## KAuTe3 [C2/c]
r2SCAN + SOC results
r2SCAN gap with the coupling: 0.78 eV

## BaSr2Ge3O9 [P-1]
r2SCAN + SOC results
r2SCAN gap with the coupling: 4.01 eV

## Li2PdTeO6 [R3]
r2SCAN + SOC results
r2SCAN gap with the coupling: 2.32 eV

## SrLuCuTe3 [Cmcm]
r2SCAN + SOC results
r2SCAN gap with the coupling: 0.65 eV

## RbMg2TlBi2 [P4mm]
r2SCAN + SOC results
r2SCAN gap with the coupling: 0.00 eV

## Ag3GeF7 [Cm]
r2SCAN + SOC results
r2SCAN gap with the coupling: 1.18 eV

## SrScPO [Pmc2_1]
r2SCAN + SOC results
r2SCAN gap with the coupling: 1.70 eV

## CsLuP2O7 [P2_1/c]
r2SCAN + SOC results
r2SCAN gap with the coupling: 5.83 eV

## Cs2RbTlO3 [C2/m]
r2SCAN + SOC results
r2SCAN gap with the coupling: 2.11 eV

## C12H17NO2S4 [P-1]
r2SCAN + SOC results
r2SCAN gap with the coupling: 3.65 eV

## Cs3Ca2PaTe6 [C2/m]
r2SCAN + SOC results
r2SCAN gap with the coupling: 1.24 eV

## Zr2Pt2GaSb [I-42d]
r2SCAN + SOC results
r2SCAN gap with the coupling: 1.07 eV

## Sr2Bi2O5 [Pnma]
r2SCAN + SOC results
r2SCAN gap with the coupling: 2.61 eV

## Ba3Sc2Sb4 [C2/m]
r2SCAN + SOC results
r2SCAN gap with the coupling: 0.11 eV

## Rb2CuRhCl6 [Fm-3m]
r2SCAN + SOC results
r2SCAN gap with the coupling: 0.57 eV

## La3YTi4O14 [R-3m]
r2SCAN + SOC results
r2SCAN gap with the coupling: 3.29 eV

## Ag2PdPt3S8 [P2/m]
r2SCAN + SOC results
r2SCAN gap with the coupling: 0.22 eV

## TlHBr [Immm]
r2SCAN + SOC results
r2SCAN gap with the coupling: 2.58 eV

## Rb2KInCl4 [P2/m]
r2SCAN + SOC results
r2SCAN gap with the coupling: 3.56 eV

## SiH2Se [Pnna]
r2SCAN + SOC results
r2SCAN gap with the coupling: 3.34 eV

## Sr3Ga2O6 [I4/mmm]
r2SCAN + SOC results
r2SCAN gap with the coupling: 1.78 eV

## C28H24O4S4 [P-1]
r2SCAN + SOC results
r2SCAN gap with the coupling: 3.18 eV

## C14H16N2OPd [P-1]
r2SCAN + SOC results
r2SCAN gap with the coupling: 2.00 eV

## LiGeSbSe3 [P3m1]
r2SCAN + SOC results
r2SCAN gap with the coupling: 0.73 eV

## RuMo2Te4 [P1]
r2SCAN + SOC results
r2SCAN gap with the coupling: 0.13 eV

## Ag2ICl [I-42d]
r2SCAN + SOC results
r2SCAN gap with the coupling: 1.60 eV

## Fe3Se4S2 [Pm]
r2SCAN + SOC results
r2SCAN gap with the coupling: 0.81 eV

## La4Zr3O12 [P1]
r2SCAN + SOC results
r2SCAN gap with the coupling: 4.37 eV

## C5H5ClN2 [P2_1/c]
r2SCAN + SOC results
r2SCAN gap with the coupling: 3.16 eV

## ordered In1.75Ga0.25O3 [C2/c]
r2SCAN + SOC results
r2SCAN gap with the coupling: 1.71 eV

## RbUO2(NO3)3 [R-3c]
r2SCAN + SOC results
r2SCAN gap with the coupling: 2.70 eV

## SrAg2O2 [I41/amd]
r2SCAN + SOC results
r2SCAN gap with the coupling: 1.77 eV